First-principles data

Q: What does MACE-MPA-0 (machine-learned potential) give for NiCuRb₂Cl₆ [P-3m1, no. 164] (+2% biaxial strain in the (0001) plane, other dimensions held)?
A: The E_strain is 2.609 meV/atom and the average in-plane stress (σxx + σyy)/2 (tensile > 0) is 0.733 GPa.

Task: estimate the rev-vdW-DF2 result for nitrogen [P-1, no. 2] (-1.5% uniaxial strain along [010]).
Answer: E_strain 0.201 meV/atom and σ_uniaxial (tensile > 0) -0.041 GPa

Q: What does MACE-MPA-0 (machine-learned potential) give for Al₂Rh₃Mo [P4/mmm, no. 123] (+0.75% uniaxial strain along [001])?
A: The E_strain is 0.526 meV/atom and the σ_uniaxial (tensile > 0) is 1.617 GPa.

Q: What does MACE-MPA-0 (machine-learned potential) give for AuNa₃Te₂ [I4₁32, no. 214] (+3.6% uniaxial strain along [111])?
A: The E_strain is 3.247 meV/atom and the σ_uniaxial (tensile > 0) is 0.885 GPa.